Simulation summary

Within HSE06, Zr_Al–B_Al in wurtzite aluminium nitride [No. 186] (charge 0, spin 1/2, about C1 symmetry, nucleus: Al with 4 N at 1.85 to 1.90 Å, 3.25 Å from the atom with the most spin) (remark: the isotropic part lacks core polarization) is found to have a smallest-magnitude principal component of A(²⁷Al) of 29.5 MHz, a principal ²⁷Al hyperfine coupling of second-largest magnitude of 29.9 MHz and a principal ²⁷Al hyperfine coupling of largest magnitude of 35.1 MHz.

Within HSE06 ΔSCF, an Al atom (bonded to 5 O at 1.83 to 1.93 Å and 1 F at 2.08 Å; bonded to the added F; 1.2 Å into the amorphous Al2O3 from the interface) at W on Ga's site with added F (charge +2; at the interface) in a stack of amorphous InGaZnO4 with an amorphous Al2O3 overlayer (remark: atoms' shifts narrowly missed their lab check; one small model of the interface; includes a wider rearrangement of the stack; atoms move off their sites; the frozen core made Al's shifts 12% off in test molecules) is found to have an Al 2p CLS vs. mean BE inside defect-free a-Al2O3 of 0.56 eV.